Calculated properties

Ir(cyclo[C(CHCH3)CHCHCHCH])(cod) adsorbed on Al/Ir-terminated IrAl(110), cod: 1,5-cyclooctadiene; rev-vdW-DF2; shortest bond from adsorbate Ir to surface Al: 2.46 Å; shortest bond from adsorbate Ir to surface Ir: 2.94 Å; shortest bond from adsorbate C to surface Ir: 2.21 Å; shortest bond from adsorbate C to surface Al: 2.32 Å; longest C-C bond length within the adsorbate: 1.55 Å; longest Ir-C bond length within the adsorbate: 2.31 Å